According to v2-sregTM, the Sn₃Te(110) surface (P4/mmm, #123) (thickness t = 12.3 Å) has a work function of 4.02 eV. According to DFT (PBEsol), the MoPt₂(001) surface (Immm, #71) (thickness t = 16.5 Å) has a work function of 5.52 eV. According to r2SCAN meta-GGA, the (010) surface of Sn2SiGe2 (C2/m) (5.7 Å film) has a work function of 4.34 eV. According to HSE03, the CuFeZr₃(100) surface (C2/m, #12) (thickness t = 7.8 Å) has a work function of 2.81 eV.